Computed values

compound & space group & case & expt. & functional & remark & result \\
\hline
orthorhombic Ag2BrCl & No. 42 & - & - & HSE06 & - & calculated minimum direct energy gap 2.706 eV \\
monoclinic S3Zr & No. 11 & freestanding sheet, layer number N = 1 & bulk S3Zr (ZrSe3 type, P21/m): smallest direct gap = 2.57 eV (single crystal, E perpendicular to b, optical absorption) & HSE06@PBE & - & calculated minimum direct energy gap 2.185 eV \\
monoclinic CdISb & No. 11 & freestanding sheet, 2 ML & - & HSE06+D3(BJ) & - & calculated minimum direct energy gap 0.852 eV \\
tetragonal Cu2O2S2Sr2Zn & No. 139 & (100) surface plane, 4.0 Å thick layer & - & PBEsol & - & calculated minimum direct energy gap 0.199 eV \\
monoclinic Hf2S3Se & No. 6 & freestanding sheet, layer number N = 1 & - & rVV10 & - & calculated minimum direct energy gap 1.012 eV \\
RbGaP & C2/m & (010) surface, 7.9 Å film & - & HSE06 & - & calculated minimum direct energy gap 1.258 eV \\
trigonal Pt3Si3Ti2Zr & No. 156 & - & - & HSE06 & - & calculated minimum direct energy gap 2.171 eV \\
KBaSb & P63/mmc & (11-20) surface, 8.9 Å film & - & HSE06 & - & calculated minimum direct energy gap 0.611 eV \\
rhombohedral HgInPSe & No. 160 & (11-20) surface plane, 12.6 Å thick layer & - & HISS & - & calculated minimum direct energy gap 1.666 eV \\
monoclinic Au3O6Tl & No. 12 & freestanding sheet, 2 ML & - & HSE06+D3 & - & calculated minimum direct energy gap 3.284 eV \\
monoclinic CuGaOS & No. 14 & (001) surface plane, 5.9 Å thick layer & - & HSEsol & - & calculated minimum direct energy gap 3.411 eV \\
Cs3Rb2AuBi2 & R-3m & (10-10) surface, 5.5 Å film & - & HISS & doubtful: the gap is so narrow that the bands may be crossed or inverted & calculated minimum direct energy gap 0.047 eV \\
In4GaAsSb4 & I-4m2 & (100) surface, 4.5 Å film & - & PBEsol & - & calculated minimum direct energy gap 0.756 eV \\
triclinic CdCsLiO2 & No. 2 & (010) surface plane, 5.6 Å thick layer & - & PBEsol & - & calculated minimum direct energy gap 1.509 eV \\
trigonal Cl6CsMgTl & No. 149 & (11-20) surface plane, 9.9 Å thick layer & - & HSE06 & - & calculated minimum direct energy gap 3.180 eV \\
orthorhombic AuRb3Sn4 & No. 59 & - & - & r2SCAN+D3(BJ) & - & calculated minimum direct energy gap 0.991 eV \\
WMo3Se4Te4 & Cm & sheet, 1 layer & - & HSEsol & - & calculated minimum direct energy gap 1.914 eV \\
K2PbSnAs2 & P3m1 & (11-20) surface, 10.5 Å film & - & TM & - & calculated minimum direct energy gap 0.494 eV \\
orthorhombic S3Sc2 & No. 70 & (010) surface plane, 5.1 Å thick layer & bulk S3Sc2 (Fddd): band gap = 2.8 eV & r2SCAN+rVV10 & - & calculated minimum direct energy gap 2.011 eV \\
Ca2MgWN4 & Pmn21 & (010) surface, 12.8 Å film & - & HISS & - & calculated minimum direct energy gap 2.802 eV \\
MgCd2Zn2Se5 & R3m & (11-20) surface, 8.3 Å film & - & r2SCAN+D3(BJ)-ATM & - & calculated minimum direct energy gap 2.199 eV \\
monoclinic CaClO & No. 12 & freestanding sheet, 3 ML & - & HSE06+D3 & - & calculated minimum direct energy gap 5.441 eV; mh* (harmonic average over directions) 1.644 m₀ \\
trigonal InO3Si & No. 162 & (11-20) surface plane, 7.1 Å thick layer & - & HSE06 & - & calculated minimum direct energy gap 3.753 eV \\
AgBi2S3Cl & P21/m & (010) surface, 4.0 Å film & - & HSE06@PBE & - & calculated minimum direct energy gap 2.504 eV \\
Rb5Cl4I & C2/m & - & - & HSE12 & - & calculated minimum direct energy gap 5.306 eV \\
trigonal BaCl6InLi & No. 149 & (11-20) surface plane, 6.6 Å thick layer & - & BEEF-vdW & - & calculated minimum direct energy gap 3.290 eV \\
BaF6Ti & - & slab model of the (11-20) surface, approximately 7 Å thick, with Br on the outermost F sites & - & HSE06 & - & calculated minimum direct energy gap 3.256 eV \\
triclinic Cl3K & No. 2 & - & - & HSEsol & - & calculated minimum direct energy gap 3.696 eV \\
tetragonal Ag2BeS4Sn & No. 121 & (100) surface plane, 7.9 Å thick layer & - & HSE06 & - & calculated minimum direct energy gap 1.692 eV \\
monoclinic PtSe6Sn2 & No. 12 & freestanding sheet, layer number N = 1 & - & LDA & - & calculated minimum direct energy gap 1.174 eV \\
LiSb3O4Cl2 & Amm2 & (110) surface, 3.7 Å film & - & HISS & - & calculated minimum direct energy gap 4.413 eV \\
monoclinic Cl4MgTl2 & No. 12 & - & - & HSE06 & - & calculated minimum direct energy gap 4.707 eV; mh* (harmonic average over directions) 1.039 m₀ \\